LaTi2In3 (P4/mmm) (on the lattice of LaSc2In3) was studied in DFT (r2SCAN), where its mean distance to the nearest neighbour equals 3.094 Å and its mean distance from the Ti site to its 14 nearest neighbours equals 3.289 Å.

Within hybrid DFT (HSE06), Ti3Mo3Ge2Si (P-62m) (+1% uniaxial strain along [0001]) is found to have a calculated band gap of 0.00 eV.

CdHgZn2Se4 (Cm, #8) (+2% uniaxial strain along [100]) was studied in Stillinger-Weber (force field) (remark: without LO-TO splitting), where its top optical phonon equals 312 cm⁻¹.

Within hybrid DFT (HSE06), CuNi4AlP (P4/mmm, #123) (remark: doubtful: it includes the strain energy of another functional's geometry) is found to have an energy of formation of -0.48 eV per atom.